First-principles data

## bare Si(100), with buckled dimers (p(2×2)), etch step COF2(g) → COF (on 2 Si) + F (on 1 Si) (COF2 breaking its C-F bond), 1.18 nm² cell
transition-state theory on HSE06-D3(BJ)//r2SCAN+rVV10 results
remark: not checked against measurements
log10 of the rate constant (s⁻¹) from the adsorbed state at 25 °C: 3.6
log10 of the rate constant (s⁻¹) from the adsorbed state at 250 °C: 7.4
log10 of the rate constant (s⁻¹) from the adsorbed state at 600 °C: 9.4